Li8Se3O in Pm-3m was studied in r²SCAN, where its calculated smallest direct gap equals 2.992 eV.

Within rev-vdW-DF2, Ge$_{3}$N$_{4}$ in I$\bar{4}$3d (-2.25% biaxial strain in the (110) plane) (remark: doubtful) is found to have a hole mass (harmonic mean over directions) of 1.492 m_e.